First-principles data

According to PBEsol+DMFT, trigonal Co2Al3 intermetallic [P-3m1] has a largest lasting moment of a d shell in the paramagnet of 0.182 μB, a largest instantaneous moment of a d shell of 1.332 μB and a mass enhancement of the quasiparticles of 1.337.